First-principles data

## Ba4Ni3O9 in P312
r2SCAN+U results
remark: the magnetic order is undecided
total magnetic moment per atom: 0.00 μB/atom

## Na2Sb2(C2O4)F6 in C2/c
r2SCAN+rVV10 results
enthalpy of formation: -2.13 eV per atom